DFT results

Crystal	Symmetry	Method	Remark	Electron-phonon coupling strength λ	Transport EPC constant λ_tr	Logarithmic average phonon frequency ω_log [meV]
GaPtLi2	F-43m, cubic	RPBE	not checked against measurements	0.431	0.439	12.0